First-principles data

compound	space group	case	theory	remark	result
α-AlF$_3$(01$\bar{1}$2) decorated with a single added AlF$_3$ unit	-	ligand transfer F* + SiCl4 → Cl* + SiFCl3, which hands Cl to the added Al atom (originally bonded to 5 F), lateral cell area of 1.92 nm²	RPBE//r²SCAN+rVV10	r2SCAN+rVV10 missed its lab check on barriers; a higher saddle may lie on the way; the barrier may be largely the molecule's release from another site; the product has a lower form	overall barrier including desorption (largest rise from any state to a later one) 1.78 eV
H atom transfer from adsorbed C$_2$H$_4$ to the Si-terminated Mo$_3$Si(110) surface, leaving CH$_2$CH*	-	-	rev-vdW-DF2	this method missed its lab check	activation energy (E$_a$) relative to the adsorbed reactant state 0.66 eV; transition-state energy referenced to the vapor-phase reactant -0.15 eV
aqueous [SiO(H2SiO4)(H3SiO4)(OH)]²⁻	-	tetrahedral, singlet, ligand bound by 2 O, protonated at O ×5; ligand, in any protonation state: silicate	B3LYP-D4/C-PCM with no outer waters	-	highest harmonic vibrational frequency 3821 cm^-1
NMe3 adsorbed on bare Ir(111)	-	non-dissociative adsorption, θ = 0.98 nm⁻²	r²SCAN+rVV10	-	shortest bond from adsorbate N to surface Ir 2.25 Å; maximum adsorption-induced C–N bond length change 0.032 Å; maximum adsorption-induced C–H bond length change -0.010 Å
aqueous cleavage of the Ge-F bond of [GeF5-F]²⁻ by water (helped by HF)	-	3 additional explicit water molecules, 1 M etchant, dissociative pathway	PBE0-D3(BJ)/SMD//B3LYP-D4	this method missed its lab check; the change with temperature is unreliable; continuum solvation is poor at so high a charge	log10(k$_{Eyring}$/s⁻¹) per bond at 80 °C with 1 mol/L etchant -0.2
InGaZnO$_4$ in the amorphous phase	-	O atom (bonded to 3 In and 1 Ga; 3.67 Å from the defect) at interstitial H (charge -1; as H on metal; nearest metals Ga at 1.6 Å, In at 2.5 Å, In at 2.8 Å, In at 3.1 Å and Ga at 3.2 Å)	r²SCAN	not checked against measurements; a learned potential made the glass; usually not the lowest form at this charge; without the cell's charged background, about 0.2 eV higher per unit of positive charge; with the core hole its sign may differ	initial-state O 1s core-level binding energy shift relative to the O average in the defect-free film 0.08 eV; initial-state ΔBE(O 1s) vs. the same atom without the defect 0.02 eV
F-terminated wurtzite ZnO(10$\bar{1}$0) with 11.9 F/nm²	-	ligand transfer F* + Zn(CH3)2 → CH3* + ZnF(CH3), which hands CH3 to a top Zn atom (originally bonded to 4 F and 1 O), lateral cell area of 1.34 nm²	rev-vdW-DF2//r²SCAN+rVV10	r2SCAN+rVV10 missed its lab check on barriers; other bonds change too; the surface is metastable, as it has a lower form	E$_a$ from an intermediate 0.46 eV; transition state energy with respect to the separated reactants -0.12 eV; reverse activation barrier relative to an intermediate 0.78 eV; overall barrier including desorption (largest rise from any state to a later one) 1.27 eV
single Ru adatom on Co(0001) with Ni in a quarter of its top layer	-	-	transition-state theory on RPBE	not checked against measurements; the added element's arrangement is assumed	jump rate per path along the easiest diffusion direction at 25 °C 1.6e+08 s⁻¹; jump rate per path along the easiest diffusion direction at 100 °C 1e+09 s⁻¹; jump rate per path along the easiest diffusion direction at 250 °C 8.8e+09 s⁻¹; jump rate per path along the easiest diffusion direction at 400 °C 2.9e+10 s⁻¹
reaction SiOH* → OH* + Si* on Si-terminated tetragonal WSi2(112)	-	-	harmonic transition-state theory on r²SCAN+rVV10//rev-vdW-DF2	the same calculation in rev-vdW-DF2 missed its lab check on barriers; no saddle, as the path falls straight to the products	log10 of the rate constant of the forward reaction in s⁻¹ at 200 °C 7.1; log10 of the rate constant of the forward reaction in s⁻¹ at 300 °C 8.1; log10 of the rate constant of the forward reaction in s⁻¹ at 400 °C 8.7; log₁₀(k_−1/s⁻¹), reverse step, per site with θ = 1 for each reacting adsorbate, T = 300 °C 3.5
HfN	Fm-3m	Mo migration by the interstitial mechanism	RPBE on r²SCAN geometries	not checked against measurements	migration barrier in all three dimensions 1.39 eV; transition-state solution energy of Mo, highest saddle, vs. elemental bulk Mo 11.40 eV
cubic BAs	F$\bar{4}$3m	Hf$_\text{B}$ center, 1×10²⁰ cm⁻³ defects in the +1 charge state, Hf displaced from the lattice site on relaxation, without phonon–carrier scattering	PBEsol (partly with r²SCAN force constants) + T-matrix and Boltzmann transport	the same calculation in r2SCAN missed its lab check on dopants that give free carriers; from a small supercell, whose images affect the defect strongly	⟨τ$_{ph}$-def⁻¹⟩ at 1.5 THz 3.9 ns⁻¹; ⟨τ$_{ph}$-def⁻¹⟩ at 2 THz 49 ns⁻¹; ⟨τ$_{ph}$-def⁻¹⟩ at 3 THz 180 ns⁻¹; ⟨τ$_{ph}$-def⁻¹⟩ at 4 THz 140 ns⁻¹; ⟨τ$_{ph}$-def⁻¹⟩ at 6 THz 93 ns⁻¹; ⟨τ$_{ph}$-def⁻¹⟩ at 8 THz 98 ns⁻¹
an isolated pair of neutral P and Au atoms	-	lowest electronic state found, the interaction energy over the bare nuclei's repulsion	scalar-relativistic r²SCAN	not checked against measurements	interatomic screening function at 0.6 Å separation 0.0329; interatomic screening function at 0.7 Å separation 0.0228; interatomic screening function at 0.8 Å separation 0.0161; interatomic screening function at 0.9 Å separation 0.0111; interatomic screening function at 1 Å separation 0.00762; interatomic screening function at 1.1 Å separation 0.00516
AlClF$_2$ on the mixed aluminum/cobalt-terminated CoAl (110) surface	-	-	detailed balance with unit sticking on rev-vdW-DF2	this method missed its lab check on binding energies	log10 of the desorption rate constant in s⁻¹ at 200 °C -3.6; log10 of the desorption rate constant in s⁻¹ at 300 °C -0.1; log10 of the desorption rate constant in s⁻¹ at 400 °C 2.4
amorphous In-Ga-Zn-O (In:Ga:Zn = 1:3:2)	-	Ga atom (bonded to 4 O at 1.82 to 1.86 Å), quenched structure 5, no defects	r²SCAN with semicore states	such values missed their lab check; a learned potential made the glass	⁷¹Ga NMR quadrupolar coupling parameter C_Q 17.5 MHz
(101) face of alpha-cristobalite SiO$_2$ carrying 4.9 hydroxyls per square nanometre as single silanols	-	Hf atom (in Cl3H2HfO3Zr; bonded to 3 O, and to 2 O of the surface) of the adsorbed product of the step Hf-O-H* + ZrCl4 → Hf-O-ZrCl3* + HCl (earlier: HfCl4 binds at O-H and loses Cl as HCl, then H2O replaces the grafted group's Cl with OH, releasing HCl (three times)), surface coverage 0.61 nm⁻²	r²SCAN+rVV10	the product may have lower forms	minimum Hf–O bond length 1.96 Å; maximum bond distance r$_{max}$(Hf–O) 2.07 Å; shortest Hf–O bond length to the surface 1.93 Å; longest Hf–O bond length to the surface 2.27 Å; perpendicular height above the outermost heavy atom of the adsorbate-free substrate 1.1 Å
perovskite-phase SrTiO$_3$ with 1 indium and 1 niobium co-substituted for titanium in every 4 formula units	-	most favorable arrangement found, cell and ions relaxed, space group P1, pseudo-cubic axes with a ≤ b ≤ c, monodomain fixed-strain response at 0 K	PBEsol	the same calculation in r2SCAN+rVV10 missed its lab check; functionals disagree on how polar it is; seems to include a switch that may be irreversible; the cell is polar, so this may be a frozen ferroelectric's response; omits the quantum motion that keeps real SrTiO3 non-polar	secant permittivity along c between ±1 MV/cm 130; field-induced polarisation along c at 1 MV/cm, stiffer sense 6.18 μC/cm2; W$_{st}$ at 1 MV/cm (along c, stiffer sense) 2.73 J/cm³; change in c-axis polarization on applying 1 MV/cm along c with the softer polarity 16.58 μC/cm2; energy storage density at 1 MV/cm in the softer direction along the c axis 7.08 J/cm³
a 4-atom Ir cluster on bare TiN(111), ending in Ti	-	lowest form found, unreacted with the surface	PBEsol	the same calculation in r2SCAN+rVV10 missed its lab check; includes a change of the slab's own moment; a larger cell may hold a lower, longer shape; the slab's magnetism may be an artefact	formation energy per atom relative to the bulk metal -0.34 eV; binding energy per atom relative to free atoms (positive = bound) 8.71 eV; energy cost of dividing into two surface-bound clusters with 2 and 2 atoms 0.31 eV
gaseous Nb(acac)(OMe)4	-	from the crystal with space group Pbca, 8 formula units per primitive cell, hypothetical packing copied from the Ta analogue	rev-vdW-DF2	-	dipole moment 4.50 D; average Nb–O bond length 1.995 Å
clean tungsten (110) surface	-	reaction AlMe3 → AlMe2* + Me* (AlMe3 = trimethylaluminium) at a full inhibitor layer of (dimethylamino)trimethylsilane (bound by SiMe3(NMe2) → SiC5H14N* + ½ H2; 2.0 per nm²), 1.48 nm² slab cell, gas phase at 10 Pa	transition-state theory on rev-vdW-DF2//r²SCAN+rVV10	not checked against measurements; the product can fall back, so it assumes a further step that takes 1 s; with estimated vibrations	log10 of the net rate per site in s⁻¹ at 150 °C, for this reaction in the absence of competing ones 0.5; log10 of the net rate per site in s⁻¹ at 250 °C, for this reaction in the absence of competing ones -2.5; log10 of the net rate per site in s⁻¹ at 350 °C, for this reaction in the absence of competing ones -4.5
clean molybdenum (110) surface	-	reaction MoO2Cl2 → MoO2Cl* + Cl* at a full inhibitor layer of hexamethyldisilazane (bound by SiMe3(NHSiMe3) → SiC3H10N* + SiC3H9*; 1.3 per nm²), less one molecule per cell,, 1.54 nm² slab cell, gas phase at 10 Pa	transition-state theory on optB88-vdW//r²SCAN+rVV10	not checked against measurements; an upper limit; with estimated vibrations	log10 of the net rate per site in s⁻¹ at 250 °C, for this reaction in the absence of competing ones 4.2; log10 of the net rate per site in s⁻¹ at 400 °C, for this reaction in the absence of competing ones 4.2; log10 of the net rate per site in s⁻¹ at 550 °C, for this reaction in the absence of competing ones 4.1
gas-phase dissociation Nb(OMe) → Nb + OCH3	-	-	PBE0-D3(BJ)//ωB97X-D3(BJ)	not checked against measurements	BDE(0 K) 4.03 eV
hydroxylated monoclinic HfO2(-111), with 2.3 terminal OH and 2.3 bridging OH per nm²	-	C atom (bonded to 2 O and C, and to O of the surface) of intact adsorbed CF3COOH, coverage 0.76 per nm²	PBEsol ΔSCF on r²SCAN+rVV10 geometries	not checked against measurements; at best metastable, as a reacted form is lower; a bond of the surface opens	C 1s binding energy shift relative to C bonded to 2 O and C in gas-phase CF$_3$COOH -1.87 eV
chlorine substituted for nickel at the coincidence-site-lattice (CSL) interface of NiAl(110) and Ru(0001)	-	solute coverage 1 atom per 0.93 nm², 8:15 coincidence cell, 30° rotation, Ru strained -0.2% and -2.2%	r²SCAN	this method missed its lab check; an idealized interface, with no sites tried inside the Ru; the conductor would break within itself first	Rice-Wang change in cleavage work per impurity atom (negative when embrittling), impurity left on the NiAl side of the cleaved interface -3.15 eV; change in ideal work of separation per unit area on solute segregation, solute remaining on the NiAl surface -0.54 J/m²
gaseous GeH2(NH3)⁺	-	doublet, cation of: amminedihydridogermanium	ωB97X-D3(BJ)	-	E$_{ZPE}$ 1.478 eV; lowest vibrational frequency in the harmonic approximation 132 cm^-1; highest harmonic vibrational frequency 3544 cm^-1
diffusion of the interstitial H along the Σ7 (321)[-111] symmetric tilt grain boundary in diamond-cubic Si	-	net charge -1 e	HSE06	not checked against measurements; no finite-size charge correction	migration activation energy E$_a$,m parallel to [$\bar{1}$11] 1.00 eV; migration activation energy E$_a$,m parallel to [1$\bar{4}$5] 1.00 eV; minimum migration barrier over directions, relative to the bulk value 0.54 eV
In + Os system (two neutral atoms in free space)	-	lowest state found, classical two-body scattering using the repulsive portion of V(R), COM collision energy	scalar-relativistic LDA	not checked against measurements	diffusion cross section at 100 eV 5.43 Å²; diffusion cross section at 300 eV 3.56 Å²; diffusion cross section at 1000 eV 2.07 Å²; diffusion cross section at 3000 eV 1.18 Å²
AlN(10-10), with one NH2 on each top Al and one H on each top N	-	band of the antisymmetric N-H stretch of hydrogen-bonded NH2 bonded to Al (one mode per cell) at the reacting site after the step N-H* + Hf(NMe2)4 → N-Hf(NMe2)3* + HNMe2, 0.9 nm² cell	rev-vdW-DF2	not checked against measurements; the product may have lower forms	per-cell infrared absorption intensity for light polarized normal to the surface 5.6 km/mol
[PtCl2(H2O)2] dissolved in water	-	square planar, singlet	ωB97M-V/SMD//B3LYP-D4 with 12 explicit outer waters	-	net IAO charge on the outer-sphere waters 0.25 e
Zn-O bond cleavage in Zn(OH)(H$_2$O)$_2$-OZn(OH)(H$_2$O)$_2$ (a cluster model for In, Ga, Zn or Sn oxides such as IGZO or ITO) by aqueous H$_2$SO$_4$	-	3 additional explicit water molecules, 1 M preassociated etchant, incoming ligand binds to the metal first	ωB97M-V/SMD//B3LYP-D4	this method missed its lab check; the metal has fewer neighbors than in many solids, so may react far more easily than its film; the metal may hold too few waters; ωB97M-V's barriers on metals are below measured ones; forms with a further bridge, which can be much lower, were left out	Gibbs free energy barrier at 25 °C (largest rise from the reactants or any preceding minimum) 38.4 kJ/mol; log10 of the Eyring rate constant per bond (s⁻¹) at 25 °C and 1 M preassociated etchant 6.1
amorphous In-Ga-Zn-O (In:Ga:Zn = 2:3:1)	-	In atom (neighbours O at 2.10, 2.12, 2.22, 2.25 and 2.64 Å; H at 1.79 Å; nearest metal Ga at 3.25 Å; 1.79 Å from the defect) at interstitial H (charge -1; as H on metal; nearest metals In at 1.8 Å, Ga at 1.8 Å, Zn at 2.8 Å, Ga at 3.0 Å and In at 3.1 Å)	HSE06 ΔSCF on r²SCAN geometries	not checked against measurements; a learned potential made the glass; usually not the lowest form at this charge; without the cell's charged background, about 0.2 eV higher per unit of positive charge	core-electron binding energy shift ΔCEBE of In 3d from the In mean in the defect-free film -0.08 eV
clean NiSi(010) (Pnma setting, b the shortest axis)	-	Si atom (bonded to O and 3 C) of intact adsorbed SiMe3(OMe), surface coverage 0.89 nm⁻²	r²SCAN ΔSCF on r²SCAN+rVV10 geometries	its lab check passed, but had no case like this; the thin slab distorts; the surface is metastable, as it has a lower form	Si 2p3/2 CLS in the initial-state approximation, relative to the substrate peak 0.68 eV
LaRhIn	P$\bar{6}$2m	geometry optimized at the r²SCAN level	r²SCAN	-	ρλ along the a axis at constant λ 22.5 ×10⁻¹⁶ Ω m²; ρ₀λ product along c (constant mean free path approximation) 12.3 ×10⁻¹⁶ Ω m²; resistivity × mean free path (constant MFP, based on direction-averaged conductivity) 17.6 ×10⁻¹⁶ Ω m²